r2SCAN+rVV10 predicts that BiClF2 in Cmcm has a modulus of elasticity in shear of 29 GPa and a Young's modulus of 78 GPa.

r2SCAN+rVV10 predicts that calcite-type AlBO3 has a modulus of elasticity in shear of 156 GPa and a Young's modulus of 381 GPa.

r2SCAN meta-GGA gives Y2ZrN3 in I4/mmm a modulus of elasticity in shear of 144 GPa and a Young's modulus of 345 GPa.

r2SCAN meta-GGA predicts that Ca2Zn3Al6 in P-62m has a modulus of elasticity in shear of 45 GPa and a Young's modulus of 110 GPa.

r2SCAN meta-GGA gives TbV2Fe10 in Immm a modulus of elasticity in shear of 73 GPa and a Young's modulus of 185 GPa.

r2SCAN+rVV10 gives K2MgTe2 in Ibam a modulus of elasticity in shear of 8 GPa and a Young's modulus of 20 GPa.

r2SCAN meta-GGA gives Ni3Cu4Zn in P4mm a modulus of elasticity in shear of 60 GPa and a Young's modulus of 162 GPa.

r2SCAN meta-GGA predicts that KScTe4 in P4/nbm has a modulus of elasticity in shear of 19 GPa and a Young's modulus of 47 GPa.

r2SCAN+U predicts that CdI2-type MnO2 has a modulus of elasticity in shear of 43 GPa and a Young's modulus of 104 GPa.

r2SCAN meta-GGA gives AlSbO4 in Cmmm a modulus of elasticity in shear of 135 GPa and a Young's modulus of 337 GPa.

r2SCAN meta-GGA gives TbMn4Al8 in I4/mmm a modulus of elasticity in shear of 83 GPa and a Young's modulus of 193 GPa.

DFT (PBEsol) gives Mg2TiIn4 in Cmmm a modulus of elasticity in shear of 21 GPa and a Young's modulus of 56 GPa.

r2SCAN meta-GGA predicts that Sc2Ni in Fd-3m has a modulus of elasticity in shear of 31 GPa and a Young's modulus of 83 GPa.

r2SCAN meta-GGA predicts that Fe5Pt4 in I4/mmm has a modulus of elasticity in shear of 64 GPa and a Young's modulus of 175 GPa.

r2SCAN+rVV10 gives AuGeAs in C2 a modulus of elasticity in shear of 40 GPa and a Young's modulus of 102 GPa.

r2SCAN meta-GGA gives Ba3Si2B6O16 in P-1 a modulus of elasticity in shear of 51 GPa and a Young's modulus of 127 GPa.

r2SCAN+rVV10 predicts that MoTeSe in P-3m1 has a modulus of elasticity in shear of 22 GPa and a Young's modulus of 56 GPa.

r2SCAN meta-GGA predicts that BaBe3O4 in P-62c has a modulus of elasticity in shear of 82 GPa and a Young's modulus of 207 GPa.

r2SCAN meta-GGA predicts that Mn2SiS4 olivine has a modulus of elasticity in shear of 31 GPa and a Young's modulus of 80 GPa.

r2SCAN meta-GGA gives InTi4N3 in P63/mmc a modulus of elasticity in shear of 143 GPa and a Young's modulus of 348 GPa.

r2SCAN meta-GGA predicts that RaF2 in Fm-3m has a modulus of elasticity in shear of 22 GPa and a Young's modulus of 59 GPa.

r2SCAN meta-GGA gives LiPd in P-6m2 a modulus of elasticity in shear of 36 GPa and a Young's modulus of 94 GPa.

r2SCAN meta-GGA predicts that Cu6Zn2Ge in Cmcm has a modulus of elasticity in shear of 39 GPa and a Young's modulus of 107 GPa.

r2SCAN+rVV10 gives CuCd2AlTe4 in I-42m a modulus of elasticity in shear of 18 GPa and a Young's modulus of 49 GPa.